Simulation summary

V3S2 (I4/mmm, No. 139) by r2SCAN+D3(BJ) → volume 14 A^3/atom
RbScO2 (P63/mmc, No. 194), +2% strain along the [1-100] axis, no transverse cell relaxation by r2SCAN meta-GGA (remark: without LO-TO splitting) → highest phonon wavenumber at q = 0 (without LO–TO splitting) 589 1/cm
Hf8CuRuRh2 (I4/mmm) by r2SCAN+SOC → formation enthalpy -0.5 eV atom⁻¹
ScNi2Si (P63/mmc, No. 194) by PET-OMat-S (machine-learned potential) → volume 14 A^3/atom
LiCa2BiO (P4/mmm, No. 123) by MACE-MPA-0 (machine-learned potential) (remark: without LO-TO splitting) → highest phonon wavenumber at q = 0 (without LO–TO splitting) 277 1/cm
Mo3Mn3Ir3Si2Ge (Imm2, No. 44) by r2SCAN meta-GGA (remark: doubtful) → DOS within ~0.4 eV of E_F 0.313 states/eV per atom, DOS spin polarization near E_F 57.69 %, highest zone-center phonon frequency of the computed cell 305.9 1/cm, max. atomic spin moment m_s 3.155 Bohr magnetons, ΔH_mix relative to MoMnIrSi (F-43m) and MoMnIrGe (F-43m) 0.877 meV/atom
ScZrN2 (P4/mmm, No. 123), uniaxial [110] strain of -1% by HISS → lowest zone-centre optic mode frequency (negative when imaginary) 255.0 1/cm
VTa3 (P4/mmm) by r2SCAN meta-GGA → volume 17 A^3/atom
CsCO3 (R-3c, No. 167) by DFT (PBEsol) → C44 4.48 GPa, ν_H 0.376, polycrystalline longitudinal sound velocity 2.514 km s⁻¹, S-wave velocity of the polycrystalline material 1.122 km s⁻¹, Debye temperature derived from elastic moduli 132.2 K
Sc6InBi2S3 (C2/m, No. 12) by HSE06 hybrid DFT → DOS within ~0.4 eV of E_F 0.449 states/eV per atom
CSi3 (P-6m2, No. 187) by PET-OMat-S (machine-learned potential) → lowest zone-centre optic mode frequency (negative when imaginary) 64.06 1/cm
TiMoRuPt (Pmmm, No. 47) by HSE06 hybrid DFT (remark: doubtful: it includes the strain energy of another functional's geometry) → formation enthalpy -0.4 eV atom⁻¹
TaGe (I41md) by HSE06 hybrid DFT → formation enthalpy -0.1 eV atom⁻¹
Ti2S4Br3Cl (P1, No. 1) by HSE06+D3(BJ) → theoretical minimum direct band gap 1.908 eV, direction-averaged hole mass m_h (harmonic mean) 1.403 m_0, G_Hill 17.85 GPa, Young's modulus (Voigt–Reuss–Hill average) 44.42 GPa, ν_H 0.244
Ga4Al2P3As3 (P-4m2, No. 115) by r2SCAN meta-GGA → a 3.937 Å, c-axis length 16.67 Å, density 4.179 g/cm^3, mean nearest-neighbour distance 2.396 Å, shortest center-to-vertex distance in the As coordination polyhedron 2.436 Å, longest As–neighbour distance in the first coordination sphere 2.439 Å
BaCrNiAs2 (I-4m2, No. 119), biaxially strained by +1.2% in the (100) plane by r2SCAN meta-GGA (remark: doubtful) → volume 21 A^3/atom